## Li2Mg2SbBi in P4mm
GGA-PBEsol results
remark: doubtful
CBM effective mass: 0.74 m_e

## NaCaBi in F-43m
SCAN results
CBM effective mass: 0.14 m_e